| Crystal | Case | Method | Closest approach of the molecule's C to any surface W atom [Å] | Vertical distance of the precursor's Hf above the undisturbed layer's highest heavy atom [Å] | Adsorbate net charge from Bader analysis [e] |
|---|---|---|---|---|---|
| W (110), bare | (cyclopentadienyl)tris(dimethylamido)hafnium adsorbed on a full inhibitor layer of benzaldehyde (bound by benzaldehyde → C7H5O* + ½ H2; 2.0 per nm²), less one molecule per cell,, surface cell area 1.48 nm² | r2SCAN+rVV10 | 2.13 | 2.2 | -0.94 |